Calculated properties

A Zn atom (bonded to 3 O; to 4 O without the defect; 3.74 Å from the defect) at an O vacancy holding one H (charge +1; as H on metal; the missing O was bonded to 2 In, 1 Ga and 1 Zn; nearest metals Ga at 1.8 Å, Zn at 2.0 Å, In at 2.5 Å, In at 3.1 Å and In at 3.7 Å) in amorphous InGaZnO₄ with a low mass density of 5.24 g cm⁻³ was studied in HSE06 on r²SCAN geometries (remark: such values missed their lab check; a learned potential made the glass), where its ⁶⁷Zn quadrupole coupling C_Q (eQV_zz/h) equals 54.7 MHz.